optPBE-vdW predicts that a B substitutional on Zn in PbZn3S4 (P-43m, No. 215) (substituted fraction x = 1/12) has a calculated widest gap near the Fermi level of 0.615 eV and a calculated gap between filled and empty levels of 0.000 eV.
DFT (PBEsol) predicts that a neutral Cd vacancy (site 2 of 4) in Cd4Zn2S5Te (Cm) (24-atom cell) (remark: doubtful: it relaxed to a cell whose proportions differ from the given one's by over 8%) has a calculated widest gap near the Fermi level of 1.079 eV and a calculated gap between filled and empty levels of 0.000 eV.